crystal, system, functional, remark, "O vacancy filling energy relative to ½Cl₂ (q = 0 empty, q = +1 filled, E_F at the CBM, negative if exothermic) [eV]", "O vacancy filling energy relative to ½Cl₂ (q = +2 empty, q = +1 filled, E_F at the CBM, negative if exothermic) [eV]"
Cl on O's site in amorphous Ga2O3, "at an O site originally bonded to Ga at 1.79 Å, Ga at 1.86 Å, Ga at 1.98 Å", DD-PBE0, a learned potential made the glass; not checked against measurements; one site in one model, 0.43, -3.26